Compound, Symmetry, Method, r2SCAN gap without SOC [eV]
K2AuH (potassium gold hydride), Cmcm, r2SCAN meta-GGA, 0.59
Ti3SnO8 (titanium tin oxide), Immm, r2SCAN meta-GGA, 2.21
Ag4Mo5O17 (silver molybdenum oxide), P-1, r2SCAN meta-GGA, 1.77
schuetteite (Hg3O6S), P31, r2SCAN meta-GGA, 1.02
ordered In0.5Ga0.5PS4, P222, r2SCAN meta-GGA, 2.86
Ra3Y2MoO9 (radium yttrium molybdenum oxide), P-3m1, r2SCAN meta-GGA, 2.32
C15H11NO, P-1, r2SCAN meta-GGA, 2.71
BeGaAlSe4 (beryllium gallium aluminum selenide), I-4, r2SCAN meta-GGA, 2.65
ZrK2GeS5, Cmc21, r2SCAN meta-GGA, 1.16
Sn2Cs2Te2Se, C2/m, r2SCAN meta-GGA, 0.38
NaHgAlCl4 (sodium mercury aluminum chloride), P21/m, r2SCAN meta-GGA, 3.90
LiSr2InBr6 (lithium strontium indium bromide), R3, r2SCAN meta-GGA, 3.56
KYBeF6 (potassium yttrium beryllium fluoride), P21/m, r2SCAN meta-GGA, 8.40
SrZr(AsO4)2, P-3m1, r2SCAN meta-GGA, 4.20
Na2LiPaSe4, P2/m, r2SCAN meta-GGA, 1.38
ordered Ba0.8Sr0.2HfO3, R-3m, r2SCAN meta-GGA, 4.22